Calculated properties

The (11-20) face of ScGaAlN3 (P3m1, No. 156) (8.1 Å film) was studied in r²SCAN, where its EA equals 2.46 eV. Within r2SCAN+rVV10, the (111) surface of AuCu3-type YIn3 (Pm-3m) (7.9 Å film) (remark: doubtful: it includes the strain energy of another functional's geometry) is found to have a specific surface energy of 0.93 J m⁻².